First-principles data

When Au₂InSn (P6̄m2, No. 187) (superlattice with 1/1 periodicity) is calculated with AM05, the volume per atom is 22 A^3/atom.
We ran r²SCAN on Os₄Al (I4/m, No. 87) and found that its volume per atom is 14 A^3/atom.
When LaAuO2 (P2/c) is calculated with HSE06, the volume per atom is 18 A^3/atom.
We ran PBEsol on MgY₃C (Pm3̄m, No. 221) and found that its volume per atom is 24 A^3/atom.
We ran PBEsol on Ta₃W₃Au₂ (R3̄, No. 148) (superlattice with 2/2 periodicity) and found that its volume per atom is 17 A^3/atom.
We ran BEEF-vdW on ErIrGe₃ (I4mm, No. 107) and found that its volume per atom is 20 A^3/atom.
When V₂CoNiSi₂ (P6̄m2, No. 187) (superlattice with 1/1 periodicity) is calculated with PET-OMat-S (machine-learned potential), the volume per atom is 12 A^3/atom.
We ran PBEsol on Ir₂SnPb (P6̄m2, No. 187) and found that its volume per atom is 20 A^3/atom.